AuCuSn2 (Imm2) by MACE-MPA-0 (machine-learned potential) -> shear modulus (Hill average) 18.80 GPa, Young's modulus (Hill average) 51.84 GPa
ordered Ga0.75Al0.25N (No. 6) by PET-OMAD-S (machine-learned potential) -> shear modulus (Hill average) 103.8 GPa, Young's modulus (Hill average) 262.8 GPa, Poisson's ratio (Hill average) 0.266, Vickers hardness (empirical estimate) 15.68 GPa, longitudinal speed of sound in a polycrystal 7.733 km/s, transverse speed of sound in a polycrystal 4.370 km/s